Simulation summary

* La2NiIr3Sn4 [P-4m2]: DFT-r2SCAN electrons per atom (filled shells, Ir 5d) 8.2, band centre from the Fermi level (filled shells, Ir 5d) -2.54 eV, electrons per atom (filled shells, Sn 5s) 1.3, band centre from the Fermi level (filled shells, Sn 5s) -7.98 eV, electrons per atom (filled shells, Sn 5p) 2.7, band centre from the Fermi level (filled shells, Sn 5p) -3.31 eV
* ZrNiCuAl [P63mc]: DFT-r2SCAN mean Bader basin volume (Zr) 13.9 Å³, mean Bader basin volume (Ni) 19.1 Å³, mean Bader basin volume (Cu) 17.4 Å³, mean Bader basin volume (Al) 9.0 Å³
* trigonal SrRuTeO6 [P312, trigonal]: DFT-r2SCAN elastic constant (C11) 230 GPa, elastic constant (C12) 121 GPa, elastic constant (C13) 55.7 GPa, elastic constant (C33) 107 GPa, elastic constant (C44) 39.8 GPa, elastic constant (C15) -15.2 GPa
* tetragonal Ba2Ir3CuSn4 [P-4m2, tetragonal]: DFT-r2SCAN states at Fermi level with spin-orbit coupling 0.69 per eV per atom